Calculated properties

Crystal & Case & Functional & Remark & χ (bulk CBM, two-surface average) [eV] \\
\hline
vacuum-separated HfO$_{2}$ (110) slab containing 12 cation planes and constructed from the non-centrosymmetric orthorhombic structure (space group Pca2_1) & bulk P ∥ c, clean slab & one-shot HSE06 on r2SCAN+rVV10 orbitals and geometries & not checked against measurements; the k-mesh can miss a band edge & 0.74 \\
vacuum-separated Hf$_{0.5}$Zr$_{0.5}$O$_{2}$ (110) slab containing 8 cation planes and constructed from the non-centrosymmetric orthorhombic structure (space group Pca2_1) & polar axis along c, alternating Hf and Zr planes, 5 H$_{2}$O adsorbed per 37 Å² surface cell on each side & r2SCAN+rVV10 & not checked against measurements; some molecules are loosely bound and turn easily; sensitive to the arrangement of H; the k-mesh can miss a band edge & 1.17 \\